[r²SCAN] SrMnGeSi (space group I-4m2): maximum local magnetic moment = 3.87 μ_B, volume magnetization μ0M = 0.00 T, abs(P(EF)) = 4 %, magnetic energy difference ΔE = E_other − EFM (lowest-energy other order) = -167 meV per magnetic atom
[r2SCAN+U] tetragonal cesium iron fluoride CsFeF4 (space group P4/nmm): maximum local magnetic moment = 4.02 μ_B, volume magnetization μ0M = 0.00 T, magnetic energy difference ΔE = E_other − EFM (lowest-energy other order) = -94 meV per magnetic atom
[r²SCAN] Mn4CN2 (space group P4/mmm): maximum local magnetic moment = 3.18 μ_B, volume magnetization μ0M = 0.05 T, abs(P(EF)) = 32 %, magnetic energy difference ΔE = E_other − EFM (lowest-energy other order) = -173 meV per magnetic atom
[r²SCAN] monoclinic nickel ruthenium selenide NiRuSe4 (space group P21/c): maximum local magnetic moment = 1.17 μ_B, volume magnetization μ0M = 0.00 T, magnetic energy difference ΔE = E_other − EFM (lowest-energy other order) = -79 meV per magnetic atom
[GGA-PBE] orthorhombic Fe2CoSn3 intermetallic (space group Cmmm): maximum local magnetic moment = 1.83 μ_B, volume magnetization μ0M = 0.00 T, abs(P(EF)) = 0.0 %, magnetic energy difference ΔE = E_other − EFM (lowest-energy other order) = -24 meV per magnetic atom
[r2SCAN+U] Cs2KMnO4 (space group Pmn21) (remark: the magnetic order is undecided): maximum local magnetic moment = 1.56 μ_B, volume magnetization μ0M = 0.00 T, magnetic energy difference ΔE = E_other − EFM (lowest-energy other order) = 0.0 meV per magnetic atom
[r²SCAN] tetragonal TaMnPt2Sn2 intermetallic (space group P-4m2): maximum local magnetic moment = 4.21 μ_B, volume magnetization μ0M = 0.38 T, abs(P(EF)) = 99 %, magnetic energy difference ΔE = E_other − EFM (lowest-energy other order) = 22 meV per magnetic atom
[r2SCAN+U] tetragonal magnesium manganese titanium oxide Mg4Mn2TiO8 (space group I4/mmm): maximum local magnetic moment = 4.17 μ_B, volume magnetization μ0M = 0.00 T, magnetic energy difference ΔE = E_other − EFM (lowest-energy other order) = -63.1 meV per magnetic atom
[r2SCAN+U] tetragonal niobium vanadium oxide NbVO4 (space group I41md): maximum local magnetic moment = 1.52 μ_B, volume magnetization μ0M = 0.35 T, magnetic energy difference ΔE = E_other − EFM (lowest-energy other order) = 6.1 meV per magnetic atom
[r²SCAN] Co5Be2P (space group I4/mmm): maximum local magnetic moment = 2.14 μ_B, volume magnetization μ0M = 0.88 T, abs(P(EF)) = 71 %, magnetic energy difference ΔE = E_other − EFM (lowest-energy other order) = 72 meV per magnetic atom
[GGA-PBEsol] Co8VS8 (space group Fm-3m): maximum local magnetic moment = 1.66 μ_B, volume magnetization μ0M = 0.00 T, abs(P(EF)) = 0.0 %, magnetic energy difference ΔE = E_other − EFM (lowest-energy other order) = -36 meV per magnetic atom
[r²SCAN] monoclinic B1 Eu1 Na1 O3 (space group C2/m): maximum local magnetic moment = 6.78 μ_B, volume magnetization μ0M = 1.13 T, magnetic energy difference ΔE = E_other − EFM (lowest-energy other order) = 1 meV per magnetic atom